Calculated properties

Task: estimate the PBEsol result for BC2N in Pmm2, orthorhombic (-2.25% equibiaxial strain in (100)).
Answer: calculated VBM–CBM gap 1.60 eV
When unstrained BC2N (phase not stated) is measured, the band gap is 2.1 eV (indirect, high-resolution EELS).

Q: What does GW (G0W0 from PBEsol) give for 3R-molybdenum(IV) telluride?
A: The calculated VBM–CBM gap is 0.99 eV.
When MoTe2 (2H, P63/mmc) is measured, the band gap is 1.0 eV (indirect, bulk).

Task: estimate the PBE result for SnO2 (stannic oxide) in P6422, hexagonal.
Answer: calculated VBM–CBM gap 1.70 eV
Experimentally, SnO2 (P42/mnm) has a band gap of 3.5 eV (n-type electrode).

Task: estimate the PBE+D3 result for Al2AsP in P3m1, trigonal (in the Ga2PAs lattice).
Answer: calculated VBM–CBM gap 1.72 eV